Relaxed structures from a DFT study of Si on Hf's site next to interstitial O in HfO2 (Pca21)

They can include metastable forms, forms that only their symmetry keeps from distorting, and reference structures, such as a clean host or a free molecule. Many lattices were held, and may come from another functional. Learned potentials proposed many of the starting structures, and made any amorphous part.

A supercell with the defect (47 Hf, 97 O and 1 Si atoms, charge +1, net moment 1 μB), relaxed in HSE06:
145
Lattice="-5.2461 -10.0602 5.0588 -5.2461 5.0301 -10.1176 5.2461 -5.0301 -10.1176" pbc="T T T"
Hf -0.167 -1.158 -17.714
O -1.529 -4.92 -16.422
O -1.404 0.17 -16.442
O -0.728 -2.209 -15.93
Hf -2.447 -1.186 -15.163
Hf -2.414 -6.285 -15.11
Hf 0.174 -3.839 -15.135
O -3.83 -5.207 -14.006
O -1.178 -4.866 -13.895
O -3.827 -0.189 -13.907
O -1.201 0.178 -13.914
O -4.505 -7.858 -13.404
O -4.534 -2.857 -13.357
O 0.752 -2.814 -13.367
O -1.893 -2.188 -13.379
O -1.888 -7.222 -13.344
Hf -5.416 -6.204 -12.653
Hf -2.792 -3.864 -12.67
Hf -2.79 -8.913 -12.604
Hf -0.136 -6.212 -12.61
Hf 2.466 -3.828 -12.617
Hf -0.178 -1.157 -12.62
Hf -2.799 1.176 -12.637
O -4.029 -10.258 -11.378
O -4.02 -5.221 -11.429
O 1.232 -5.174 -11.392
O -1.401 -4.832 -11.39
O 3.857 -4.814 -11.379
O -4.037 -0.185 -11.373
O -1.437 0.191 -11.377
O -1.413 -9.881 -11.263
O -5.949 -7.215 -10.857
O -3.323 -2.866 -10.852
O -5.952 -2.184 -10.854
O -3.34 -7.884 -10.843
O -0.698 -7.192 -10.831
O 1.917 -2.864 -10.813
O -0.704 -2.166 -10.834
O -3.326 2.177 -10.835
Hf -5.068 -8.901 -10.124
Hf -2.436 -6.203 -10.136
Hf 2.806 -6.194 -10.116
Hf -5.057 -3.859 -10.134
Hf 0.163 -3.857 -10.116
Hf -2.461 -1.173 -10.111
Hf -5.065 1.171 -10.094
Hf -2.392 -11.254 -10.012
Hf 0.222 -8.877 -10.042
O -3.832 -5.223 -8.875
O 1.418 -5.191 -8.862
O -1.218 -4.835 -8.858
O 4.05 -4.821 -8.861
O -3.795 -10.203 -8.845
O -6.429 -4.858 -8.833
O -3.792 -0.18 -8.834
O -6.337 0.137 -8.829
O -1.212 0.181 -8.843
O -1.059 -9.917 -8.637
O -4.56 -7.883 -8.315
O 0.73 -7.782 -8.324
O -7.158 -7.199 -8.302
O -1.925 -7.203 -8.335
O 3.352 -7.199 -8.338
O -4.553 -2.857 -8.329
O 0.731 -2.842 -8.324
O -7.242 -2.199 -8.307
O -1.914 -2.19 -8.316
O -4.511 2.195 -8.303
O -1.888 -12.072 -8.071
Hf -2.849 -8.818 -7.565
Hf 2.445 -8.841 -7.558
Hf -5.404 -6.217 -7.572
Hf -0.182 -6.174 -7.59
Hf -2.808 -3.863 -7.596
Hf 2.459 -3.878 -7.58
Hf -5.425 -1.192 -7.558
Hf -0.197 -1.207 -7.597
Hf -2.808 1.182 -7.564
Hf -7.927 -3.939 -7.542
Si -0.612 -10.975 -7.215
O 0.819 -10.134 -6.575
O -4.104 -10.222 -6.296
O -1.586 -9.912 -6.269
O -9.26 -5.208 -6.322
O -4.025 -5.212 -6.33
O 1.214 -5.226 -6.323
O -6.635 -4.866 -6.283
O -1.415 -4.821 -6.32
O -4.083 -0.155 -6.31
O -1.419 0.156 -6.329
O -0.691 -12.117 -5.857
O -3.361 -7.861 -5.775
O -5.96 -7.198 -5.767
O -0.748 -7.212 -5.814
O 1.928 -2.874 -5.776
O -8.576 -2.849 -5.815
O -3.338 -2.843 -5.799
O -5.954 -2.223 -5.778
O -0.703 -2.167 -5.769
O 1.888 -7.909 -5.731
O -3.297 2.177 -5.708
Hf 0.183 -13.866 -5.085
Hf -2.551 -11.259 -4.967
Hf -5.103 -8.874 -5.026
Hf 0.133 -8.855 -5.047
Hf -7.705 -6.227 -5.014
Hf -2.449 -6.182 -5.05
Hf -5.049 -3.875 -5.024
Hf 0.179 -3.853 -5.048
Hf -2.465 -1.19 -5.03
O -3.851 -10.22 -3.768
O -1.225 -9.875 -3.776
O -9.085 -5.19 -3.798
O -3.83 -5.216 -3.795
O -1.203 -4.846 -3.794
O -3.808 -0.164 -3.78
O -1.197 0.228 -3.796
O -6.452 -4.844 -3.735
O -1.897 -12.254 -3.259
O -1.91 -7.202 -3.257
O -4.51 -2.837 -3.288
O 0.716 -2.847 -3.251
O -1.898 -2.159 -3.257
O -4.539 -7.885 -3.206
O -7.161 -7.207 -3.235
Hf -2.782 -8.865 -2.501
Hf -5.419 -6.213 -2.474
Hf -0.166 -6.199 -2.516
Hf -2.797 -3.849 -2.512
Hf -0.164 -1.175 -2.513
O -4.017 -10.298 -1.291
O -4.038 -5.216 -1.286
O -1.4 -4.825 -1.259
O -1.405 -9.879 -1.247
O -3.353 -2.789 -0.799
O -3.357 -7.905 -0.675
O -5.965 -7.263 -0.699
O -0.698 -2.162 -0.724
Hf -5.085 -8.999 -0.112
Hf -2.433 -11.26 0.009
Hf -2.427 -6.186 0.005
O -3.553 -4.901 1.079
O -3.818 -10.225 1.257
O -4.777 -6.827 1.741
O -4.674 -8.12 1.92
